Relaxed structures from a DFT study of interstitial O in ZnO (P63mc)

They can include metastable forms and reference structures, such as a clean host or a free molecule. Learned potentials proposed many of the starting structures, and made any amorphous part.

A periodic cell (O71Zn70), relaxed in HSE06:
141
Lattice="0 11.2078 -5.2115 8.0885 -8.4059 -5.2115 -8.0885 -8.4059 -5.2115" pbc="T T T"
O 0.003 -9.349 -13.648
O -0.069 -3.684 -13.552
Zn 1.619 -4.639 -13.146
Zn -0.005 -7.478 -13.018
Zn -1.65 -4.685 -12.992
Zn -3.233 -1.875 -13.035
Zn -0.01 -1.812 -12.985
Zn 3.248 -1.812 -12.984
O -3.23 -7.467 -11.067
O 1.619 -4.668 -11.117
O -3.206 -1.906 -11.06
O -4.794 0.82 -11.063
O -0.046 -12.982 -11.049
O 1.619 -10.266 -11.04
O -1.631 -10.231 -11.047
O 0.004 -7.471 -11.047
O 3.234 -7.471 -11.047
O -1.621 -4.693 -11.023
O 0.002 -1.847 -11.016
O 3.236 -1.847 -11.015
O -1.622 0.949 -11.047
O 1.619 0.941 -11.048
O 4.86 0.949 -11.047
Zn 0.013 -3.742 -10.466
Zn 3.225 -3.742 -10.465
Zn -1.666 -12.08 -10.413
Zn 1.619 -12.14 -10.417
Zn 0.004 -9.335 -10.418
Zn -1.614 -6.555 -10.407
Zn 1.619 -6.513 -10.45
Zn -3.227 -3.756 -10.408
Zn -4.825 -1.022 -10.412
Zn -1.628 -0.92 -10.428
Zn 1.619 -0.918 -10.403
Zn 4.866 -0.92 -10.427
Zn -6.469 1.565 -10.381
Zn -3.259 1.867 -10.428
Zn 0 1.871 -10.426
Zn 3.238 1.87 -10.426
Zn 6.496 1.867 -10.428
Zn -0.207 -14.779 -10.303
O -4.84 -6.51 -8.486
O 1.619 -6.535 -8.465
O 0.002 -3.746 -8.476
O 3.236 -3.747 -8.476
O -1.626 -0.928 -8.453
O 4.864 -0.928 -8.453
O -6.469 1.848 -8.456
O -1.609 4.665 -8.455
O 1.619 4.67 -8.46
O 4.847 4.665 -8.455
O -1.632 -12.114 -8.436
O 1.619 -12.134 -8.435
O -3.256 -9.326 -8.443
O -0.002 -9.337 -8.44
O 3.24 -9.337 -8.44
O -1.626 -6.546 -8.431
O 4.864 -6.546 -8.431
O -6.47 -3.738 -8.439
O -3.231 -3.73 -8.436
O 6.469 -3.73 -8.436
O -4.854 -0.944 -8.437
O 1.619 -0.931 -8.426
O -3.242 1.87 -8.449
O 0.002 1.869 -8.445
O 3.236 1.869 -8.444
O 6.48 1.87 -8.449
O -4.781 4.722 -8.34
Zn -0.013 -1.881 -7.859
Zn 3.251 -1.881 -7.858
Zn -4.862 -10.29 -7.826
Zn 1.619 -10.262 -7.816
Zn -1.633 -10.247 -7.812
Zn 4.871 -10.247 -7.812
Zn -3.258 -7.463 -7.809
Zn 0.006 -7.466 -7.829
Zn 3.232 -7.466 -7.829
Zn -4.85 -4.662 -7.807
Zn -1.611 -4.671 -7.828
Zn 1.619 -4.667 -7.839
Zn 4.849 -4.671 -7.828
Zn -6.47 -1.873 -7.803
Zn -3.23 -1.866 -7.808
Zn 6.468 -1.866 -7.808
Zn -4.845 0.927 -7.807
Zn -1.622 0.935 -7.833
Zn 1.619 0.939 -7.82
Zn 4.86 0.935 -7.833
Zn -3.2 3.72 -7.78
Zn 0.008 3.742 -7.83
Zn 3.23 3.742 -7.83
Zn -1.617 6.531 -7.823
Zn 1.619 6.535 -7.821
O -6.465 -8.047 -6.254
O 1.619 -4.67 -5.86
O -0.021 -1.886 -5.881
O 3.259 -1.887 -5.881
O -1.621 0.939 -5.856
O 0 3.746 -5.854
O 3.238 3.746 -5.854
O -0.056 9.227 -5.851
O -3.225 -7.462 -5.829
O 0.012 -7.474 -5.849
O 3.226 -7.474 -5.849
O 6.463 -7.462 -5.83
O -1.612 -4.67 -5.845
O 4.85 -4.67 -5.845
O -4.804 -4.576 -5.837
O -3.22 -1.825 -5.835
O 1.619 0.932 -5.832
O -3.229 3.713 -5.812
O -1.644 6.5 -5.848
O 1.619 6.511 -5.84
O -6.469 -6.977 -5.304
Zn 1.619 -0.98 -5.313
Zn -0.016 1.882 -5.256
Zn 3.254 1.882 -5.256
Zn -1.587 -6.536 -5.219
Zn 1.619 -6.531 -5.224
Zn 4.825 -6.537 -5.22
Zn -3.185 -3.674 -5.202
Zn 0.008 -3.739 -5.22
Zn 3.231 -3.74 -5.221
Zn -4.855 -0.93 -5.206
Zn -1.594 -0.917 -5.212
Zn 4.832 -0.917 -5.211
Zn -3.236 1.851 -5.196
Zn -1.623 4.65 -5.197
Zn 1.619 4.651 -5.205
Zn -0.025 7.385 -5.201
Zn -4.643 -6.372 -5.09
O 1.619 -1.026 -3.352
O -0.01 1.896 -3.274
O 0 -3.756 -3.247
O 3.238 -3.756 -3.247
O -3.218 -3.708 -3.224
O -1.595 -0.92 -3.232
Zn 1.619 0.893 -2.899
Zn 0.012 -1.884 -2.615
Zn -1.593 0.943 -2.598
Zn -0.001 3.744 -2.596
